{"compound": "antifluorite K2ReCl6", "method": "GW (G0W0 from r²SCAN)", "remark": "not the ground state", "lowest photon energy hν with α ≥ 10 μm⁻¹ [eV]": 5.340, "reflectivity R(λ = 589 nm) [%]": 8.055, "refractive index n (λ = 589 nm)": 1.792, "extinction coefficient k at 589 nm": 0.000, "refractive index n (λ = 193 nm)": 1.709, "extinction coefficient k at 193 nm": 0.371}
{"compound": "ordered In0.4Al0.6As0.2P0.8", "space_group": "R3m, #160", "system": "-1.6% (0001) biaxial strain", "method": "HSE06 hybrid DFT", "cell parameter a [Å]": 3.949, "cell parameter along the c axis [Å]": 49.82, "D_calc [g/cm^3]": 3.772, "average nearest-neighbor distance [Å]": 2.411, "minimum first-shell coordination distance d_min of In [Å]": 2.485, "largest In–ligand distance in the first coordination shell [Å]": 2.551}